Calculated properties

1. trigonal RbInHfF₆ [P3̄1c]: r2SCAN mean atoms-in-molecules (AIM) charge on Rb 0.92 e, mean atoms-in-molecules (AIM) charge on In 0.96 e, mean atoms-in-molecules (AIM) charge on Hf 2.89 e, mean atoms-in-molecules (AIM) charge on F -0.79 e
2. triclinic BiSe₂ [P1]: r2SCAN + spin-orbit coupling magnitude of the valence-band spin splitting 83 meV, spin-splitting energy ΔE (CB) 650 meV
3. Sc3SbS [C2/c], 121Sb Mössbauer spectrum: r2SCAN Sb isomer shift relative to InSb 1.34 mm/s, eQV_zz(Sb) -4.36 mm/s, zz component of the Sb electric-field-gradient tensor in its principal axis system 9.94 ×10²¹ V/m², ηQ(Sb) 0.21
4. tetragonal Cu₄SiP₈ [I4₁/a]: r2SCAN shear modulus μ 60.6 GPa, elastic modulus (E) 150 GPa, Poisson's ratio σ 0.24, volumetric mass density 4.16 g/cc, bulk modulus 95.6 GPa, universal anisotropy index A^U 0.46
5. Co4Si5 [P21/m]: r2SCAN mean Bader atomic volume of cobalt 12.3 Å^3, mean Bader atomic volume of silicon 11.5 Å^3
6. Tm6ReO12 [R-3]: r2SCAN M_tot (excl. 4f) 1 μB per formula unit, non-4f contribution to the magnetisation 0.048 T
7. monoclinic FeIr [Cm]: r2SCAN stiffness coefficient c46 5.6 GPa
8. Sr2Pd3InGe4 [P-4m2]: r2SCAN bare intraband plasma frequency ħω_p 4.78 eV, lowest bare plasma energy over all polarisations 3.57 eV, energy of the lowest-lying plasmon 12.92 eV, plasmonic quality factor −ε1/ε2 at 633 nm 0.40, solar absorptance αs (opaque) 39 %, daylight transmission at 10 nm thickness 40 %
9. orthorhombic LiIn₂SnBr₅ [Cmc2₁]: r2SCAN+rVV10 n(Br 4p) per atom summed over filled states 5.4, normalized first moment of the occupied Br 4p projected density of states about the VBM -2.77 eV
10. rhombohedral Zr₂MoFe₃ [R3̄m]: r2SCAN mean atoms-in-molecules (AIM) charge on Zr 1.29 e, mean atoms-in-molecules (AIM) charge on Mo -0.78 e, mean atoms-in-molecules (AIM) charge on Fe -0.60 e
11. trigonal Rb₃Na₂MgF₉ [P3̄m1]: r2SCAN g(EF) 0.91 per eV per atom
12. tetragonal Li₄Ba₂InSb₃ [P4̄m2]: r2SCAN+rVV10 saturation magnetization 0.037 T, spin polarization P at the Fermi energy 25 %
13. orthorhombic Sr₂HfTe₄ [Pbam]: r2SCAN+rVV10 shifted to the HSE06 gap n(0) 2.84, optical permittivity ε_opt 8.08, refractive index at a wavelength of 589 nm 3.28, Δn (long-wavelength limit) 0.219, birefringence (λ = 589 nm) 0.249, direct absorption edge (α = 1 μm⁻¹) 1.43 eV
14. Ca4RhAu3 [R-3m]: r2SCAN shear modulus μ 24.9 GPa, elastic modulus (E) 65.4 GPa, Poisson's ratio σ 0.32, volumetric mass density 7.89 g/cc, bulk modulus 59.0 GPa, universal anisotropy index A^U 0.09
15. triclinic CaRuO₄ [P1̄]: r2SCAN stiffness coefficient c45 -5.6 GPa, stiffness coefficient c46 -4.7 GPa, stiffness coefficient c56 -0.7 GPa
16. tetragonal TiRu₄Al₃ [I4/mmm]: r2SCAN n(Ti 3d) per atom summed over filled states 2.7, Ti 3d-band center vs. EF (occupied states) -2.25 eV, n(Ru 4d) per atom summed over filled states 7.5, Ru 4d-band center vs. EF (occupied states) -2.17 eV, n(Al 3p) per atom summed over filled states 2.1, Al 3p-band center vs. EF (occupied states) -3.42 eV
17. rhombohedral Rb₃CrBr₆ [R3̄c]: r2SCAN+U+rVV10 magnetic moment per atom 0.3 μB/atom
18. monoclinic Cu₂Al₂TeS₃ [C2]: r2SCAN + spin-orbit coupling electronic band gap at the r2SCAN+SOC level 1.60 eV
19. rhombohedral Zr₂FeCo₃ [R3̄m]: r2SCAN mean imaginary part of the interband dielectric function from 800 to 2500 nm 44
20. orthorhombic LiMnF₄·H₂O [Pnma]: r2SCAN+U first-order pressure coefficient of the electronic gap -61.5 meV/GPa, calculated band-gap deformation potential dE_g/d ln V 2.87 eV, calculated hydrostatic deformation potential of the lowest direct gap (dE/d ln V) 2.82 eV, volume scaling exponent of the magnetic moment 0.05, bulk modulus 46.7 GPa
21. cubic Zr₃SnO₄F₆ [Fm3̄m]: r2SCAN me* 1.30 m0
22. hexagonal GdAgGe [P6̄2m]: r2SCAN n(Gd 5d) per atom summed over filled states 2.2, Gd 5d-band center vs. EF (occupied states) -2.52 eV, n(Gd 4f) per atom summed over filled states 7.0, Gd 4f-band center vs. EF (occupied states) -5.50 eV, n(Ag 4d) per atom summed over filled states 9.7, Ag 4d-band center vs. EF (occupied states) -5.13 eV
23. orthorhombic La₂MgSi₃ [Fmmm]: r2SCAN zz component of the Mg electric-field-gradient tensor in its principal axis system 0.76 ×10²¹ V/m², ηQ(Mg) 0.32, magnitude of the Mg quadrupole coupling constant 3.64 MHz, frequency of the uppermost Mg NQR line 1.07 MHz
24. AuIn6Bi2 [P2/m]: r2SCAN+rVV10 n(Au 5d) per atom summed over filled states 9.5, Au 5d-band center vs. EF (occupied states) -5.54 eV, n(In 5s) per atom summed over filled states 1.3, In 5s-band center vs. EF (occupied states) -5.30 eV, n(In 5p) per atom summed over filled states 1.8, In 5p-band center vs. EF (occupied states) -3.58 eV